First-principles data

[r2SCAN] Ti2NiSb (space group P2_1/m): quadrupole coupling size (Sb) = 29.1 MHz, highest NQR line (Sb) = 7.78 MHz
[r2SCAN] NiPt8Cu2 (space group C2/m): states at the Fermi level = 0.97 per eV per atom
[r2SCAN] Y4PtCu3 (space group Pmm2): interband ε2 (3 eV) = 7.5, interband ε2 (5 eV) = 5.9
[r2SCAN] LaNiPdP2 (space group P4/nmm): plasma frequency = 3.53 eV, rms Fermi velocity = 4.74 ×10⁵ m/s, resistivity times mean free path = 19.9 ×10⁻¹⁶ Ω m², lowest plasma frequency = 2.64 eV, highest plasma frequency = 3.90 eV, resistivity times mean free path along best axis = 15.7 ×10⁻¹⁶ Ω m²
[r2SCAN] SrRu2Ga3 (space group Cmcm): interband ε2 (3 eV) = 6.2, interband ε2 (5 eV) = 6.5
[r2SCAN] Ba3Au2Ge4 (space group C2/m): bulk modulus = 52 GPa
[r²SCAN+rVV10] Ga2GeTe (space group I-42d): bulk over shear modulus = 1.64, longitudinal sound speed = 4.32 km/s, transverse sound speed = 2.50 km/s, mean sound speed = 2.78 km/s, Debye temperature = 279 K, minimum lattice thermal conductivity = 0.59 W/(m K)
[r²SCAN+rVV10] ordered Ba0.5Sr0.5S (space group P6_3/mmc): electron density of states mass = 1.4 m_e, effective density of conduction states at 300 K = 3.9e+19 per cm³, distance to the next conduction band = 0.61 eV, hole mass = 0.66 m_e, hole density of states mass = 0.79 m_e, effective density of valence states at 300 K = 1.8e+19 per cm³
[r2SCAN] Ba3Ca2Au4Zn2 (space group P-3m1): nearest neighbours (Au–Zn) = 2.73 Å, nearest neighbours (Ca–Au) = 2.91 Å, nearest neighbours (Ba–Au) = 3.46 Å, nearest neighbours (Ba–Zn) = 3.48 Å
[r2SCAN] Mo2C (space group R-3m): electrons per atom (filled shells, Mo 4d) = 5.1, band centre from the Fermi level (filled shells, Mo 4d) = -3.13 eV, electrons per atom (filled shells, C 2p) = 3.1, band centre from the Fermi level (filled shells, C 2p) = -5.43 eV
[r2SCAN] Ba2PdGa5 (space group Cmcm): permittivity at 633 nm (ε1) = -1.0, permittivity at 633 nm (ε2) = 20
[r2SCAN] Zr3Mn2Ag (space group P4/mmm) (remark: metallic, and in good metals electrons carry most of the heat): bulk over shear modulus = 2.33, longitudinal sound speed = 4.46 km/s, transverse sound speed = 2.33 km/s, mean sound speed = 2.61 km/s, Debye temperature = 289 K, minimum lattice thermal conductivity = 0.70 W/(m K)